{"compound": "wurtzite GaN with Sc on 25% of the cation sites", "system": "(0001) film at +1% biaxial strain, one quasi-random Ga36Sc12N48 cell, uniform polarization reversal through the layered hexagonal structure", "method": "HSE06 on r2SCAN+rVV10 geometries", "theoretical energy band gap (at the transition state) [eV]": 3.09}